Ru at the Si position in cubic CoSi (space group P2_13, No. 198) was studied in DFT (PBEsol) (remark: it's magnetic in only some functionals), where its local magnetic moment of the Ru defect atom along the cell's equals 0.00 μB.